Computed values

1. amorphous InGaZnO4 (a-InGaZnO4), 11 O atoms (those within 4 Å of the defect) at interstitial H (charge -1; as H on metal; nearest metals Ga at 1.6 Å, Zn at 1.8 Å, Ga at 2.9 Å, In at 3.0 Å and Ga at 3.2 Å): r²SCAN (remark: not checked against measurements; a learned potential made the glass; usually not the lowest form at this charge; without the cell's charged background, about 0.2 eV higher per unit of positive charge) average initial-state O 1s BE shift vs. the same atoms in the defect-free cell -0.20 eV